Computed values

Formula, Space group, System, Functional, Remark, Result
MgO, Fm-3m, "Ni_Mg, charge -1, spin 1/2, about D2h symmetry, nucleus: O with 5 Mg at 2.05 to 2.09 Å and 1 Ni at 2.15 Å, 2.15 Å from the atom with the most spin, mean of 2 alike", DD-PBE0 on HSE06 geometries, -, isotropic ¹⁷O hyperfine coupling a -25.0 MHz; axial ¹⁷O hyperfine coupling b (A∥ = a + 2b) -3.84 MHz; quadrupole coupling eQVzz/h of ¹⁷O -0.81 MHz; net spin on the atom (in its Voronoi cell) 0.017 electrons
HfZrO4, Pc, "Ga_Hf-V_O, polar orthorhombic phase, Hf and Zr in alternate (001) planes, charge -2, spin 1/2, on the O site with 2 Hf and 1 Zr at a mean 2.11 Å, about C1 symmetry, nucleus: O with 1 Hf at 2.02 Å, 1 Ga at 2.04 Å and 1 Zr at 2.15 Å, 4.19 Å from the atom with the most spin", PBEsol on HSE06 geometries, -, isotropic ¹⁷O hyperfine coupling a -14.7 MHz; axial ¹⁷O hyperfine coupling b (A∥ = a + 2b) -1.74 MHz; quadrupole coupling eQVzz/h of ¹⁷O -2.26 MHz; net spin on the atom (in its Voronoi cell) 0.017 electrons
hexagonal La2O3, P-3m1, "Ge on La's site next to Si on La's site, charge -1, spin 1/2, about C1 symmetry, nucleus: O with 1 Ge at 1.91 Å and 3 La at 2.42 to 2.50 Å, 1.91 Å from the atom with the most spin", PBEsol on HSE06 geometries, this charge is never the stable one, isotropic ¹⁷O hyperfine coupling a -1.37 MHz; axial ¹⁷O hyperfine coupling b (A∥ = a + 2b) -7.17 MHz; quadrupole coupling eQVzz/h of ¹⁷O -2.83 MHz; net spin on the atom (in its Voronoi cell) 0.057 electrons
α-quartz SiO2, P3221, "Ge on Si's site next to interstitial Cu, charge 0, spin 1/2, about C1 symmetry, nucleus: O with 1 Si at 1.60 Å and 1 Ge at 1.76 Å, 3.75 Å from the atom with the most spin", DD-PBE0 on HSE06 geometries, this charge is never the stable one, isotropic ¹⁷O hyperfine coupling a -17.9 MHz; axial ¹⁷O hyperfine coupling b (A∥ = a + 2b) -3.65 MHz; quadrupole coupling eQVzz/h of ¹⁷O -6.41 MHz; net spin on the atom (in its Voronoi cell) 0.019 electrons
beta-Ga2O3, -, "Br_O, charge +2, spin 1/2, on the O site with 3 Ga at a mean 1.91 Å, about C1 symmetry, nucleus: O with 3 Ga at 1.93 to 2.16 Å, with the most spin", r2SCAN on HSE06 geometries, this charge is never the stable one; in a test radical the isotropic part was over 25% off the all-electron value, isotropic ¹⁷O hyperfine coupling a -96.7 MHz; axial ¹⁷O hyperfine coupling b (A∥ = a + 2b) -90.8 MHz
monoclinic HfO2, P21/c, "Sn_Hf-Ti_Hf, charge +1, spin 1/2, about C1 symmetry, nucleus: O with 1 Ti at 2.06 Å, 1 Hf at 2.23 Å and 1 Sn at 2.27 Å, with the most spin", HSE06, -, isotropic ¹⁷O hyperfine coupling a -48.0 MHz; axial ¹⁷O hyperfine coupling b (A∥ = a + 2b) -123 MHz; quadrupole coupling eQVzz/h of ¹⁷O -13.6 MHz; field-gradient asymmetry η 0.22; net spin on the atom (in its Voronoi cell) 0.836 electrons; net s spin on the atom (in its PAW sphere) 0.012 electrons
monoclinic ZrO2, P21/c, "Ti on Zr's site next to a vacancy of O, charge 0, spin 1, on the O site with 3 Zr at a mean 2.09 Å, about C1 symmetry, nucleus: O with 4 Zr at 2.13 to 2.36 Å, 4.38 Å from the atom with the most spin", r2SCAN on HSE06 geometries, in a test radical the isotropic part was over 25% off the all-electron value, isotropic ¹⁷O hyperfine coupling a -3.71 MHz; axial ¹⁷O hyperfine coupling b (A∥ = a + 2b) -1.72 MHz
α-Al2O3, -, "Cl_O-Y_Al, charge +2, spin 1/2, about C1 symmetry, nucleus: O with 3 Al at 1.87 to 2.00 Å, with the most spin", r2SCAN on HSE06 geometries, in a test radical the isotropic part was over 25% off the all-electron value, isotropic ¹⁷O hyperfine coupling a -77.9 MHz; axial ¹⁷O hyperfine coupling b (A∥ = a + 2b) -95.3 MHz
zircon-type HfSiO4, -, "La_Hf, charge +1, spin 1, about C1 symmetry, nucleus: O with 1 Si at 1.60 Å, 1 Hf at 2.12 Å and 1 La at 2.44 Å, 2.41 Å from the atom with the most spin", PBEsol on HSE06 geometries, the defect's images may have set the spin's place, isotropic ¹⁷O hyperfine coupling a -1.48 MHz; axial ¹⁷O hyperfine coupling b (A∥ = a + 2b) -9.07 MHz; quadrupole coupling eQVzz/h of ¹⁷O 3.49 MHz; net spin on the atom (in its Voronoi cell) 0.109 electrons
rutile TiO2, P42/mnm, "Os on Ti's site, charge +1, spin 3/2, about D2h symmetry, nucleus: O with 3 Ti at 1.95 to 1.96 Å, 4.08 Å from the atom with the most spin, mean of 8 alike", DD-PBE0 on HSE06 geometries, -, isotropic ¹⁷O hyperfine coupling a -0.17 MHz; axial ¹⁷O hyperfine coupling b (A∥ = a + 2b) -0.24 MHz; quadrupole coupling eQVzz/h of ¹⁷O 1.42 MHz; net spin on the atom (in its Voronoi cell) 0.003 electrons
rutile SnO2, -, "Zn_Sn, charge +2, spin 2, about C2v symmetry, nucleus: O with 2 Sn at 2.16 Å and 1 Zn at 2.33 Å, with the most spin, mean of 2 alike", r2SCAN on HSE06 geometries, "a lower, rearranged state exists; in a test radical the isotropic part was over 25% off the all-electron value", isotropic ¹⁷O hyperfine coupling a -25.2 MHz; axial ¹⁷O hyperfine coupling b (A∥ = a + 2b) -32.3 MHz
cubic Y2O3, Ia-3, "Al_Y-V_O, charge -1, spin 1/2, on the Y site with 6 O at a mean 2.28 Å, about C1 symmetry, nucleus: O with 1 Al at 1.80 Å and 3 Y at 2.30 to 2.39 Å, 4.39 Å from the atom with the most spin", HSE06, -, isotropic ¹⁷O hyperfine coupling a -14.3 MHz; axial ¹⁷O hyperfine coupling b (A∥ = a + 2b) -3.94 MHz; net spin on the atom (in its Voronoi cell) 0.025 electrons; net s spin on the atom (in its PAW sphere) 0.002 electrons; net p spin on the atom (in its PAW sphere) 0.013 electrons